Calculated properties

crystal, system, theory, remark, hopping barrier to a neighbouring vacant Ti site [eV]
Mg on Ti's site in amorphous Ti47N33O20, mean over sites, PBEsol on r2SCAN geometries, not checked against measurements; a learned potential made the glass; some hops end in hardly any well; sites were chosen for an easy hop of the host's atom, 0.26